MnPd7As2 [I4/mmm] was studied in r²SCAN, where its magnitude of the As quadrupole coupling constant equals 11.0 MHz and its frequency of the uppermost As NQR line equals 5.52 MHz.
Within r²SCAN, Ca7Sn3N2 [Cmmm] is found to have an intensity reflection coefficient at 450 nm of 40 %, an intensity reflection coefficient at 550 nm of 39 %, an intensity reflection coefficient at 633 nm of 38 % and an intensity reflection coefficient at 650 nm of 36 %.
Within r²SCAN, hexagonal Rb$_{2}$GeSi$_{3}$O$_{9}$ [P6$_{3}$/m, No. 176] is found to have a density of states effective mass for electrons of 0.45 m0, an effective density of states for electrons at T = 300 K of 7.7e+18 cm^-3, an energy difference between the first and second conduction bands of 1.77 eV, a hole mass of 2.9 m0, a DOS effective mass m*$_{DOS}$ (holes) of 5.9 m0 and a N$_{v}$ at 300 K of 3.6e+20 cm^-3.
Ni2In-type CaH2 [P63/mmc] was studied in r²SCAN, where its energy separation between the two highest valence bands equals 2.11 eV.